First-principles data

| Crystal | Case | Method | Remark | Result |
|---|---|---|---|---|
| vacuum-separated Hf0.5Zr0.5O2 (011) slab containing 8 cation planes and constructed from the non-centrosymmetric orthorhombic structure (space group Pca2_1) | polarization along c, alternating Hf and Zr planes, 1 F⁻ adsorbed on the positive surface and as many O replaced by F on the negative surface per 37 Å² cell | HSE06 on r2SCAN+rVV10 geometries | this method missed its lab check; the k-mesh can miss a band edge | ionisation energy (from the bulk band edge, polarization's positive face) 9.46 eV; ionisation energy (from the bulk band edge, polarization's negative face) 7.26 eV |
| a free-standing (100) film of 3 cation layers cut from polar orthorhombic (Pmn21) HfO2 | indexed on a 3.4 × 5.1 × 3.8 Å cell, bare | r2SCAN+rVV10 | the same calculation in HSE06 missed its lab check; it may have no barrier to the lower form; only metastable; the k-mesh can miss a band edge | ionisation energy (from the bulk band edge, mean of both faces) 5.99 eV |
| a free-standing (101) film of 8 cation layers cut from polar orthorhombic (Pca21) ZrO2 | polar axis c, with 1 × (OH⁻ added on the positive face and H⁺ added on the negative face) per 37 Å² cell | one-shot HSE06 on r2SCAN+rVV10 orbitals and geometries | this method missed its lab check; sensitive to the arrangement of H; the k-mesh can miss a band edge | ionisation energy (from the bulk band edge, polarization's positive face) 6.98 eV; ionisation energy (from the bulk band edge, polarization's negative face) 6.93 eV |